First-principles data

- bare W(110) versus amorphous Si₃N₄ with surface densities of 4.3 nm⁻² NH₂ and 4.3 nm⁻² NH, initial uptake of AlCl3 after the inhibitor (dimethylamino)trimethylsilane (100 Pa; a layer with a one-molecule gap in each cell wherever it stays), precursor partial pressure 10 Pa: transition-state theory on r²SCAN+rVV10 (no better than guessing on published processes) (remark: this method missed its lab check on sticking probabilities; first steps on ideal surfaces, not a film's selectivity; one patch of a glass that a learned potential made; the slab has a lower form; this approach missed its lab check on selectivity; uptake on Si3N4 may be too high; uptake on W(110) may be too high) log10 of the W(110)/Si₃N₄ uptake rate ratio at 150 °C 0.0, log10 of the W(110)/Si₃N₄ uptake rate ratio at 250 °C 0.0, log10 of the W(110)/Si₃N₄ uptake rate ratio at 350 °C 0.0